Crystal & Symmetry & Case & Theory & Remark & e²Qq/h of ¹¹⁵In [MHz] & net spin within the atom's Voronoi cell [electrons] \\
\hline
bixbyite In2O3 & - & pair made of In-site Si and an O interstitial (Si_In–O_i), charge +2, spin 1/2, on the In site with 6 O at a mean 2.19 Å, about C1 symmetry, nucleus: In with 6 O at 2.10 to 2.31 Å, 3.22 Å from the atom with the most spin & PBEsol on HSE06 geometries & - & 192 & 0.002 \\
InGaZnO4 & P2/m & pair made of Ga-site Sn and an O interstitial (Sn_Ga–O_i), Ga and Zn ordered in rows, charge 0, spin 1/2, about C1 symmetry, nucleus: In with 6 O at 2.14 to 2.22 Å, 4.04 Å from the atom with the most spin & DD-PBE0 on HSE06 geometries & this charge is never the stable one & 161 & 0.001 \\